Calculated properties

[rev-vdW-DF2] substitutional Ir at the Si site 5.1 Å below the Si/Ti-terminated Ti5Si3(0001) surface (remark: run without spin, though it may be magnetic): Ir height above the topmost atoms of the clean surface = -5.10 angstrom, displacement Δr of Ir from its nominal lattice site = 0.06 angstrom, minimum Ir–Ti interatomic distance = 2.61 angstrom, minimum Ir–Si interatomic distance = 2.85 angstrom, QTAIM charge of Ir = -2.11 e, largest atomic displacement in the host lattice = 0.10 angstrom
[rev-vdW-DF2] substitutional Ir at a lattice site 3.9 Å below the stepped Ru(10-15) surface: Ir height above the topmost atoms of the clean surface = -3.88 angstrom, displacement Δr of Ir from its nominal lattice site = 0.00 angstrom, minimum Ir–Ru interatomic distance = 2.65 angstrom, QTAIM charge of Ir = -0.35 e, largest atomic displacement in the host lattice = 0.02 angstrom